{"formula": "O6PuTe2", "sg": "P2_1/c", "xc": "r²SCAN", "formation energy per atom [eV per atom]": -1.89}